1. Cl1 Cu1 K4 O15 V5 [P4]: HSE electronic permittivity 3.23, refractive index 1.80, birefringence 0.229, reflectance below the gap 0.081, electronic polarisability 43.5 Å³ per formula unit